Calculated properties

| Formula | System | Method | Remark | Result |
|---|---|---|---|---|
| amorphous Ga-Zn mixed oxide with a molar Ga-to-Zn ratio of 5:1 | O atom (bonded to 3 Ga; 3.62 Å from the defect) at interstitial H (charge -1; as a hydroxyl; nearest metals Ga at 2.5 Å, Ga at 2.5 Å, Ga at 2.5 Å, Zn at 2.6 Å and Ga at 3.2 Å) | DFT (r2SCAN) | such values missed their lab check; a learned potential made the glass; metals trap two of the electrons | oxygen-17 quadrupolar coupling C_Q 6.18 MHz; quadrupolar asymmetry parameter ηQ 0.20 |
| amorphous In-Ga mixed oxide with a molar In-to-Ga ratio of 1:5 | O atom (bonded to 3 Ga; 2.51 Å from the defect) at an O vacancy holding one H (charge -1; as H on metal; the missing O was bonded to 1 In and 2 Ga; nearest metals Ga at 1.6 Å, In at 1.7 Å, Ga at 2.2 Å, Ga at 3.3 Å and In at 3.4 Å) | HSE06 on r²SCAN geometries | such values missed their lab check; a learned potential made the glass; metals trap two of the electrons, and in HSE06 such forms are almost never as stable as charge +1; includes a lasting rearrangement of the glass | oxygen-17 quadrupolar coupling C_Q 4.25 MHz |
| amorphous In-Zn mixed oxide with a molar In-to-Zn ratio of 2:1 | O atom (bonded to 1 In and 3 Zn at 1.94 to 2.20 Å), defect-free quenched configuration #7 | LAK on r²SCAN geometries | such values missed their lab check; a learned potential made the glass | oxygen-17 quadrupolar coupling C_Q 3.50 MHz |
| amorphous Ga-Zn mixed oxide with a molar Ga-to-Zn ratio of 1:1 | O atom (neighbours Ga at 1.87 Å (which has 4 O), Ga at 1.89 Å (4 O), Ga at 1.91 Å (3 O); 2.98 Å from the defect) at an O vacancy (charge 0; the missing O was bonded to 1 Ga and 2 Zn; nearest metals Ga at 1.4 Å, Zn at 1.5 Å, Zn at 1.8 Å, Ga at 3.3 Å and Ga at 3.4 Å) | DFT (r2SCAN) | such values missed their lab check; a learned potential made the glass | oxygen-17 quadrupolar coupling C_Q 5.56 MHz; quadrupolar asymmetry parameter ηQ 0.13 |